DFT results

Calculations on Al GB diffusion in fcc Cu (along the Σ3(112)[11̄0] STGB) with RPBE (remark: the same calculation in r2SCAN missed its lab check) yield a total activation energy for diffusion along [11̄0] of 1.08 eV, a total activation energy for diffusion along [111̄] of 1.30 eV, an activation energy difference relative to bulk diffusion, along the easiest direction of -0.55 eV and a ΔQ + E_seg for the direction of lowest activation energy, with ΔQ = Q_gb − Q_bulk of -0.60 eV.

Calculations on Si diffusion along the (21-31) twin boundary in hcp Ru with RPBE (remark: the same calculation in r2SCAN missed its lab check) yield a total activation energy for diffusion along [1̄21̄3̄] of 1.94 eV, an activation energy including any defect formation (in the plane, perpendicular to [-12-1-3]) of 2.37 eV, an activation energy difference relative to bulk diffusion, along the easiest direction of -2.08 eV and a ΔQ + E_seg for the direction of lowest activation energy, with ΔQ = Q_gb − Q_bulk of -3.16 eV.

With RPBE, we obtain for P diffusion along the Σ11 (113)[1-10] symmetric tilt grain boundary in fcc Ir (remark: the same calculation in r2SCAN missed its lab check) a total activation energy for diffusion along [11̄0] of 2.13 eV, a total activation energy for diffusion along [332̄] of 2.47 eV, an activation energy difference relative to bulk diffusion, along the easiest direction of 0.08 eV and a ΔQ + E_seg for the direction of lowest activation energy, with ΔQ = Q_gb − Q_bulk of -0.81 eV.

Calculations on Ta diffusion along the Rh(111)/O-terminated α-quartz SiO₂(0001) coincidence interface (surface cell ratio 13:4, misorientation 13.9°, ε1 = -1.5% and ε2 = -1.5% in SiO₂) with RPBE (remark: the same calculation in r2SCAN missed its lab check; an idealized interface; metastable, as the host can rebuild around the defect) yield a total activation energy for diffusion along [1̄01] of 3.44 eV, a total activation energy for diffusion along [12̄1] of 3.44 eV, an activation energy difference relative to bulk diffusion, along the easiest direction of -0.01 eV and a ΔQ + E_seg for the direction of lowest activation energy, with ΔQ = Q_gb − Q_bulk of -2.45 eV.

With r2SCAN meta-GGA, we obtain for Al diffusion along the coincidence interface of Rh(111) with Ti-terminated TiN(111) (matched at 16:13 surface cells, rotated by 13.9°, TiN strained by -0.4% and -0.4%) (remark: this method missed its lab check; an idealized interface; metastable, as the host can rebuild around the defect) a total activation energy for diffusion along [1̄01] of 3.20 eV, a total activation energy for diffusion along [12̄1] of 3.20 eV, an activation energy difference relative to bulk diffusion, along the easiest direction of -0.26 eV and a ΔQ + E_seg for the direction of lowest activation energy, with ΔQ = Q_gb − Q_bulk of -0.25 eV.

Calculations on O diffusion along the coincidence interface of Cu(111) with N-terminated wurtzite AlN(000-1) (surface cell ratio 13:9, misorientation 13.9°, ε1 = -2.2% and ε2 = -2.2% in AlN) with r2SCAN meta-GGA (remark: this method missed its lab check; an idealized interface; some host atoms leave their sites in the lowest form; the cell's two interfaces act on each other across the thin layer) yield a total activation energy for diffusion along [1̄01] of 0.41 eV, a total activation energy for diffusion along [12̄1] of 0.41 eV, an activation energy difference relative to bulk diffusion, along the easiest direction of -0.18 eV and a ΔQ + E_seg for the direction of lowest activation energy, with ΔQ = Q_gb − Q_bulk of -1.14 eV.

Calculations on Hf diffusion in the fcc Rh matrix, away from grain boundaries with GGA-PBEsol (remark: the same calculation in r2SCAN missed its lab check) yield an activation energy for diffusion (including any defect formation energy) of 3.87 eV.

With r2SCAN meta-GGA, we obtain for in-plane Re diffusion at the Ir(111)/TiN(111) coincidence interface (Ti-terminated TiN) (surface cell ratio 16:13, misorientation 13.9°, ε1 = 0.8% and ε2 = 0.8% in TiN) (remark: this method missed its lab check; an idealized interface; metastable, as the host can rebuild around the defect; not relaxed in its magnetic state) a total activation energy for diffusion along [1̄01] of 4.58 eV, a total activation energy for diffusion along [12̄1] of 4.58 eV, an activation energy difference relative to bulk diffusion, along the easiest direction of -0.41 eV and a ΔQ + E_seg for the direction of lowest activation energy, with ΔQ = Q_gb − Q_bulk of -0.21 eV.

With r2SCAN meta-GGA, we obtain for W diffusion along the Σ17 (530)[001] symmetric tilt grain boundary in bcc Mo (remark: this method missed its lab check) a total activation energy for diffusion along [001] of 2.70 eV and a total activation energy for diffusion along [35̄0] of 3.04 eV.

With GGA-PBEsol, we obtain for O diffusion along the coincidence interface of Ir(111) with bcc Ta(110) (matched at 6:5 surface cells, rotated by 19.5°, Ta strained by 0.8% and -1.3%) (remark: the same calculation in r2SCAN missed its lab check; an idealized interface; metastable, as the host can rebuild around the defect; the defect probably lies lower away from the interface) a total activation energy for diffusion along [1̄01] of 0.07 eV, a total activation energy for diffusion along [12̄1] of 3.75 eV, an activation energy difference relative to bulk diffusion, along the easiest direction of -2.58 eV and a ΔQ + E_seg for the direction of lowest activation energy, with ΔQ = Q_gb − Q_bulk of -5.75 eV.

With RPBE, we obtain for Ga diffusion along the coincidence interface of Cu(111) with N-terminated TiN(111) (matched at 4:3 surface cells, rotated by 30°, TiN strained by -2.4% and -2.4%) (remark: the same calculation in r2SCAN missed its lab check; an idealized interface) a total activation energy for diffusion along [1̄01] of 0.56 eV, a total activation energy for diffusion along [12̄1] of 0.56 eV, an activation energy difference relative to bulk diffusion, along the easiest direction of -1.06 eV and a ΔQ + E_seg for the direction of lowest activation energy, with ΔQ = Q_gb − Q_bulk of -1.06 eV.

With RPBE, we obtain for N diffusion along the coincident-site Ir(111)/TaN(0001) heterointerface (Ta-terminated, WC-type TaN) (surface cell ratio 16:13, misorientation 13.9°, ε1 = 2.7% and ε2 = 2.7% in TaN) (remark: the same calculation in r2SCAN missed its lab check; an idealized interface) a total activation energy for diffusion along [1̄01] of 1.64 eV, a total activation energy for diffusion along [12̄1] of 1.64 eV, an activation energy difference relative to bulk diffusion, along the easiest direction of -0.36 eV and a ΔQ + E_seg for the direction of lowest activation energy, with ΔQ = Q_gb − Q_bulk of -3.20 eV.

With RPBE, we obtain for N diffusion along the coincidence interface of Rh(111) with N-terminated wurtzite AlN(000-1) (matched at 4:3 surface cells, rotated by 30°, AlN strained by -0.1% and -0.1%) (remark: the same calculation in r2SCAN missed its lab check; an idealized interface) a total activation energy for diffusion along [1̄01] of 1.15 eV, a total activation energy for diffusion along [12̄1] of 1.15 eV, an activation energy difference relative to bulk diffusion, along the easiest direction of 0.02 eV and a ΔQ + E_seg for the direction of lowest activation energy, with ΔQ = Q_gb − Q_bulk of -0.59 eV.

Calculations on Ti diffusion along the coincidence interface of Mo(110) with β-Si₃N₄(0001) (surface cell ratio 15:2, misorientation 19.5°, ε1 = 3.6% and ε2 = 1.5% in Si₃N₄) with RPBE (remark: the same calculation in r2SCAN missed its lab check; an idealized interface) yield a total activation energy for diffusion along [1̄11] of 3.77 eV, a total activation energy for diffusion along [11̄2] of 3.77 eV, an activation energy difference relative to bulk diffusion, along the easiest direction of -0.33 eV and a ΔQ + E_seg for the direction of lowest activation energy, with ΔQ = Q_gb − Q_bulk of -0.92 eV.

With RPBE, we obtain for Si diffusion along the symmetrical [11̄0] tilt boundary (Σ = 3, (112) boundary plane) in body-centred cubic W (remark: the same calculation in r2SCAN missed its lab check) a total activation energy for diffusion along [11̄0] of 4.43 eV, a total activation energy for diffusion along [111̄] of 4.36 eV, an activation energy difference relative to bulk diffusion, along the easiest direction of -0.33 eV and a ΔQ + E_seg for the direction of lowest activation energy, with ΔQ = Q_gb − Q_bulk of -0.69 eV.

Calculations on O diffusion along the coincidence interface between Cu (111) and the Al-terminated (0001) face of α-Al₂O₃ (surface cell ratio 13:4, misorientation 13.9°, ε1 = -4.2% and ε2 = -4.2% in Al₂O₃) with GGA-PBEsol (remark: the same calculation in r2SCAN missed its lab check; an idealized interface; the cell's two interfaces act on each other across the thin layer) yield a total activation energy for diffusion along [1̄01] of 1.73 eV, a total activation energy for diffusion along [12̄1] of 1.73 eV, an activation energy difference relative to bulk diffusion, along the easiest direction of 1.16 eV and a ΔQ + E_seg for the direction of lowest activation energy, with ΔQ = Q_gb − Q_bulk of -1.42 eV.

With RPBE, we obtain for grain boundary diffusion of Cl along the Σ5 (310)[001] symmetric tilt grain boundary in fcc Ag (remark: the same calculation in r2SCAN missed its lab check) a total activation energy for diffusion along [001] of 0.61 eV, a total activation energy for diffusion along [13̄0] of 0.80 eV, an activation energy difference relative to bulk diffusion, along the easiest direction of -0.31 eV and a ΔQ + E_seg for the direction of lowest activation energy, with ΔQ = Q_gb − Q_bulk of -0.93 eV.